1. Cs$_3$Na$_2$Mn$_2$F$_9$ [I4/mmm]: r2SCAN+U, from the elastic constants polycrystalline P-wave velocity V$_P$ 4.21 km s⁻¹, v$_t$ (polycrystal) 2.21 km s⁻¹, elastic Debye temperature 286 K
2. BeCN2 [P21/c]: r2SCAN, from the elastic constants polycrystalline P-wave velocity V$_P$ 11.31 km s⁻¹, v$_t$ (polycrystal) 6.53 km s⁻¹, elastic Debye temperature 955 K
3. Zr$_2$VAl$_3$ [P6$_3$/mmc]: r2SCAN, from the elastic constants polycrystalline P-wave velocity V$_P$ 7.05 km s⁻¹, v$_t$ (polycrystal) 4.33 km s⁻¹, elastic Debye temperature 544 K
4. NaTcO(AsO$_4$) [C2/c]: r2SCAN, from the elastic constants polycrystalline P-wave velocity V$_P$ 5.94 km s⁻¹, v$_t$ (polycrystal) 3.29 km s⁻¹, elastic Debye temperature 460 K
5. B$_5$C$_2$ [P2$_1$/c]: r2SCAN, from the elastic constants polycrystalline P-wave velocity V$_P$ 15.11 km s⁻¹, v$_t$ (polycrystal) 9.78 km s⁻¹, elastic Debye temperature 1659 K
6. SrZr(BO3)2 [R-3c]: r2SCAN, from the elastic constants polycrystalline P-wave velocity V$_P$ 6.40 km s⁻¹, v$_t$ (polycrystal) 3.20 km s⁻¹, elastic Debye temperature 443 K
7. Ba$_3$Sr$_6$La$_6$Al$_6$Re$_4$O$_{35}$ [Immm]: r2SCAN, from the elastic constants polycrystalline P-wave velocity V$_P$ 6.49 km s⁻¹, v$_t$ (polycrystal) 3.67 km s⁻¹, elastic Debye temperature 520 K